DFT results

r2SCAN run on V3Sb2S6 (space group P63/mcm) finished: number of electrons in occupied 5s states per Sb atom = 1.9, occupied Sb 5s band centre relative to EF = -9.03 eV, number of electrons in occupied 5p states per Sb atom = 2.8, occupied Sb 5p band centre relative to EF = -3.19 eV, number of electrons in occupied 3d states per V atom = 3.9, occupied V 3d band centre relative to EF = -2.46 eV
r2SCAN+rVV10 run on LaAgSe2 (space group P-421m) finished: first-neighbor distance r(Ag–Se) = 2.75 angstrom, first-neighbor distance r(La–Se) = 2.95 angstrom